Computed values

| crystal | system | method | remark | result |
|---|---|---|---|---|
| bismuth cluster of 5 atoms on Ru(0001) precovered with a complete H layer in fcc threefold hollows | most stable flat-lying geometry | r2SCAN+rVV10 | - | min. d(Bi–Bi), intracluster 3.09 Å; min. distance to a surface hydrogen atom 2.29 Å; Bader charge transfer from the cluster to the support (positive when the cluster loses electrons) 1.34 e; net Hirshfeld spin moment of the cluster 0.0 Bohr magnetons; cluster adhesion energy referenced to the unrelaxed gas-phase cluster in its supported shape (positive means bound) 7.30 eV |
| cluster of 4 Bi atoms on the clean rutile TiO$_{2}$(110) surface | most stable structure that is 3D or stands on the surface | r2SCAN+rVV10 | depends on the slab's thickness | min. d(Bi–Bi), intracluster 2.95 Å; min. distance to a surface oxygen atom 3.06 Å; Bader charge transfer from the cluster to the support (positive when the cluster loses electrons) 0.27 e; net Hirshfeld spin moment of the cluster 0.0 Bohr magnetons; cluster adhesion energy referenced to the unrelaxed gas-phase cluster in its supported shape (positive means bound) 1.04 eV |
| Bi_n (n = 5) on O-precovered W(110) (½ ML O in threefold hollows, 2×1 periodicity) | most stable flat-lying geometry | r2SCAN+rVV10 | the flat form isn't level | min. d(Bi–Bi), intracluster 3.03 Å; min. distance to a surface oxygen atom 2.27 Å; Bader charge transfer from the cluster to the support (positive when the cluster loses electrons) 0.53 e; net Hirshfeld spin moment of the cluster 0.0 Bohr magnetons; cluster adhesion energy referenced to the unrelaxed gas-phase cluster in its supported shape (positive means bound) 8.76 eV |
| Bi_3 on clean ZrN(100) | most stable flat-lying geometry | r2SCAN+rVV10 | - | min. d(Bi–Bi), intracluster 2.99 Å; min. distance to a surface zirconium atom 3.14 Å; Bader charge transfer from the cluster to the support (positive when the cluster loses electrons) -1.23 e; net Hirshfeld spin moment of the cluster 0.0 Bohr magnetons; cluster adhesion energy referenced to the unrelaxed gas-phase cluster in its supported shape (positive means bound) 4.49 eV |